{"compound": "tetragonal Fe₂PdPtSi₂", "space_group": "P4mm, tetragonal", "method": "WC", "formation energy [eV atom⁻¹]": -0.49}
{"compound": "monoclinic ordered Hf₁.₅Ti₁.₅Al", "space_group": "P2₁/m, monoclinic", "system": "2/2 SL", "method": "rMS-RPBEl", "remark": "doubtful: it includes the strain energy of another functional's geometry", "formation energy [eV atom⁻¹]": -0.21}
{"compound": "orthorhombic AlGaSSe₂", "space_group": "Imm2, orthorhombic", "system": "1/1 SL", "method": "DFT-r2SCAN", "formation energy [eV atom⁻¹]": -0.88}
{"compound": "hexagonal GePdPt", "space_group": "P6₃mc, hexagonal", "method": "PET-OMat-S (machine-learned potential)", "formation energy [eV atom⁻¹]": -0.46}
{"compound": "trigonal ordered Hg₀.₇₅Zn₀.₂₅S₀.₅Te₀.₅", "space_group": "P3m1, trigonal", "method": "MACE-MPA-0+D3(BJ) (machine-learned potential)", "formation energy [eV atom⁻¹]": -0.22}
{"compound": "tetragonal Ga₄LaPt₄Y", "space_group": "P4/nmm, tetragonal", "system": "2/2 SL", "method": "DFT-r2SCAN", "formation energy [eV atom⁻¹]": -1.07}
{"compound": "NaSrHgBi", "space_group": "F-43m", "method": "DFT-PBEsol", "formation energy [eV atom⁻¹]": -0.62}
{"compound": "Pd3CuAgSb", "space_group": "Pmmm", "system": "1 + 1 superlattice", "method": "r²SCAN+SOC", "remark": "doubtful: it includes the strain energy of another functional's geometry", "formation energy [eV atom⁻¹]": -0.21}
{"compound": "monoclinic ordered YSn₀.₅Ge₀.₅", "space_group": "C2/m, monoclinic", "system": "2/2 SL", "method": "MACE-MPA-0 (machine-learned potential)", "formation energy [eV atom⁻¹]": -0.82}
{"compound": "trigonal Al₂NbPd₄Ti", "space_group": "P3̄m1, trigonal", "system": "2/2 SL", "method": "DFT-PBEsol", "formation energy [eV atom⁻¹]": -0.60}
{"compound": "D022 NbPd₃", "space_group": "I4/mmm, tetragonal", "method": "DFT-HSE06", "formation energy [eV atom⁻¹]": -0.56}
{"compound": "LiNbFePb", "space_group": "F-43m", "method": "RPA@r²SCAN", "formation energy [eV atom⁻¹]": 0.01}
{"compound": "tetragonal AlTa₄TiW₂", "space_group": "P4/mmm, tetragonal", "system": "1/1 SL", "method": "DFT-HSE06", "formation energy [eV atom⁻¹]": -0.09}
{"compound": "Pd2AgHg", "space_group": "P4/mmm", "method": "RPA@r²SCAN", "formation energy [eV atom⁻¹]": -0.20}
{"compound": "orthorhombic Ni₂Pd₂Si", "space_group": "Cmmm, orthorhombic", "system": "1/1 SL", "method": "DFT-r2SCAN", "formation energy [eV atom⁻¹]": -0.26}
{"compound": "tetragonal CoMoNiW", "space_group": "P4/nmm, tetragonal", "system": "1/1 SL", "method": "DFT-HSE06", "remark": "doubtful: it includes the strain energy of another functional's geometry", "formation energy [eV atom⁻¹]": 0.14}